gas-phase dissociative ionization e⁻ + Hf(EtCp) → Hf + EtCp⁺ + 2 e⁻ by CCSD(T)//ωB97X-D3(BJ) (remark: not checked against measurements; spin-contaminated; an atom's spin-orbit lowering may be too small; a ground state's spin is unsure) → thermochemical onset at 0 K 12.36 eV
B3 aluminum phosphide, W_Al, q = +1, 2 unpaired spins by PBEsol (partly with r2SCAN force constants) + T-matrix (remark: not checked against measurements; the defect's scattering is probably a little low; a charged defect's resonance can depend on the cell's size; leaves out scattering by the defect's spin or reorientation) → lowest resonance frequency in phonon scattering from the phase shifts, including broad resonances 2.2 THz
SiH3CH3 adsorbed on Ni/Si-terminated NiSi(111) precovered with 2.6 PF3 per nm², 1.16 nm² cell by rev-vdW-DF2 → net Bader charge of the adsorbate 0.08 e, Δφ on adsorption -0.52 eV, largest harmonic frequency of the adsorbed species 3057 cm⁻¹
AlN(10-10), with one NH2 on each top Al and one H on each top N, band of the antisymmetric Al-N stretch of NH bonded to three Al (one mode per cell) at the reacting site before the step N-H* + MoO2Cl2 → N-MoO2Cl* + HCl, 0.9 nm² cell by rev-vdW-DF2 (remark: less sure, as it couples to atoms that were held) → wave number (harmonic) 656 cm⁻¹
OH-terminated SiO2(101) (α-cristobalite, single silanols, 4.9 OH nm⁻²), etch step (*O)TiF3 + HF(g) + H2O(g) → *OH + H2O(g) + TiF4(g) (HF breaking the last Ti-O back bond, with H2O as the proton's relay; once the site has reacted with 2 HF; Ti in place of the reacting Si atom; the site also has a dative bond to *OH), A_cell = 1.63 nm² by RPBE//r2SCAN+rVV10 (remark: not checked against measurements) → ΔE_ads of the co-adsorbed reactant pair (negative if favorable) -0.82 eV
chd adsorbed on Ru(0001) precovered with 1.3 PhEt per nm², 1.59 nm² cell, PhEt: ethylbenzene, chd: 1,3-cyclohexadiene by rev-vdW-DF2 (remark: this method missed its lab check on clean surfaces) → energy of adsorption (negative = exothermic) -2.02 eV
hexagonal lanthanum oxide, (V_O–Hf_La) defect complex, charge -3, spin 1, on the O site with 4 La at a mean 2.39 Å, about Cs symmetry, nucleus: O with 1 Hf at 2.04 Å and 3 La at 2.43 to 2.61 Å, 2.61 Å from the atom with the most spin by r2SCAN on HSE06 geometries (remark: the ground state is unsure; the sign means little, as η is near 1) → nuclear quadrupole coupling constant of ¹⁷O -0.95 MHz
amorphous In-Ga oxide (In:Ga = 1:5), O atom (neighbours Ga at 1.84 Å (which has 4 O), In at 2.13 Å (5 O), In at 2.18 Å (6 O); 2.51 Å from the defect) at an O vacancy (charge 0; the missing O was bonded to 1 In and 2 Ga; nearest metals Ga at 1.5 Å, Ga at 1.7 Å, In at 2.2 Å, Ga at 3.5 Å and Ga at 3.6 Å) by HSE06 on r2SCAN geometries (remark: such values missed their lab check; a learned potential made the glass; the sign means little, as η is near 1) → ¹⁷O QCC (C_Q) 3.87 MHz, asymmetry parameter η of the electric field gradient tensor 0.85
monoclinic zirconia, (Ga_Zr–Cl_O) defect complex, charge -1, spin 1/2, on the O site with 3 Zr at a mean 2.09 Å, about C1 symmetry, nucleus: O with 4 Zr at 2.12 to 2.30 Å, 2.12 Å from the atom with the most spin by HSE (remark: this charge is never the stable one) → ¹⁷O A-tensor eigenvalue of smallest magnitude 6.55 MHz, ¹⁷O A-tensor eigenvalue of intermediate magnitude 9.06 MHz, ¹⁷O A-tensor eigenvalue of largest magnitude -12.0 MHz, core contribution to the ¹⁷O Fermi contact term 3.09 MHz
luzonite Ga0.75Al0.25As [P-43m], Cu_Ga, ordered phase of the alloy by r2SCAN with HSE06 band edges + a polaron self-interaction correction (remark: less sure for a partly filled d or f shell; may be too deep; this method missed its lab check) → E(-/2-) - E_VBM 0.88 eV, E_CBM - E(-/2-) 0.79 eV
amorphous oxide with a metal composition of In:Ga:Zn = 4:1:1, In atom (bonded to 5 O; 2.84 Å from the defect) at an O vacancy (charge 0; the missing O was bonded to 4 In; nearest metals In at 1.8 Å, In at 2.1 Å, In at 2.2 Å, In at 2.8 Å and In at 3.5 Å) by LAK on r2SCAN geometries (remark: such values missed their lab check, which had only other elements; a learned potential made the glass; includes a lasting rearrangement of the glass) → indium-115 quadrupolar coupling C_Q -202 MHz
a shorted capacitor of polar (Pca21) Hf0.5Zr0.5O2 (111) between Pt(111) electrodes, 6 cation planes thick, ordered alloy, fcc Pt strained to fit the film, abrupt single-domain model, polarization counted from cubic fluorite, with 1/2 N added for each outermost cation at its top interface by r2SCAN+rVV10 (remark: not checked against measurements; an electrode reconstructed) → change in mean electron barrier of both interfaces on polarization reversal (Pup − P_down) -0.38 eV, [E(P↑) − E(P↓)]/A -0.11 J/m2, bias VTE on the top electrode for degenerate ±P states (linear approximation) 0.21 V
a free-standing (100) film of 3 cation layers cut from α-PbO2-type (Pbcn) SnO2, indexed on a 4.7 × 5.7 × 5.2 Å cell, bare by r2SCAN+rVV10 (remark: the same calculation in HSE06 missed its lab check; the k-mesh can miss a band edge) → IE from the bulk valence band edge (two-face mean) 8.95 eV
amorphous oxide with a metal composition of In:Ga:Zn = 1:4:1, O atom (bonded to 2 Ga and 1 Zn; 3.60 Å from the defect) at interstitial H (charge -1; as a hydroxyl; nearest metals Ga at 2.4 Å, In at 2.7 Å, Ga at 3.0 Å, Ga at 3.3 Å and Ga at 3.4 Å) by LAK on r2SCAN geometries (remark: such values missed their lab check; a learned potential made the glass; metals trap two of the electrons, and in HSE06 such forms are almost never as stable as charge +1; includes a lasting rearrangement of the glass) → ¹⁷O QCC (C_Q) 3.10 MHz
trinickel silicide [Pm-3m], Bi_Si by RPBE on r2SCAN geometries (remark: not checked against measurements) → defect formation energy of dissolved Bi, chemical potentials fixed by bulk Bi and bulk Si 3.13 eV
amorphous In-Ga-Zn oxide (In:Ga:Zn = 3:1:1), O atom (bonded to 4 In; 3.26 Å from the defect) at interstitial H (charge +1; as a hydroxyl; nearest metals In at 2.6 Å, Ga at 2.7 Å, In at 2.7 Å, In at 2.9 Å and In at 3.0 Å) by LAK on r2SCAN geometries (remark: such values missed their lab check; a learned potential made the glass) → ¹⁷O QCC (C_Q) 2.18 MHz